DFT results

With DFT (r2SCAN), we obtain for tetragonal RhCo3Si2 (P4/mmm) a net magnetization of 0.72 Bohr magnetons per atom.
With DFT (r2SCAN), we obtain for orthorhombic Mo3Zr2Si4 (Pnma) a net magnetization of 0.00 Bohr magnetons per atom.